Simulation summary

* clean (110) surface of molybdenum, surface Mo atom (bonded to 10 Mo, and to Ni of the adsorbate; level with the adsorbate-free surface's top heavy atom) beside intact adsorbed NiCp2, coverage 0.89 per nm²: r2SCAN+rVV10 (remark: partly dissociated, with a bond stretched by over 18%; at best metastable, as a reacted form is lower) shortest bond length Mo-Mo 2.64 Å, longest bond length Mo-Mo 3.21 Å, bond length Mo-Ni (to the adsorbate) 2.81 Å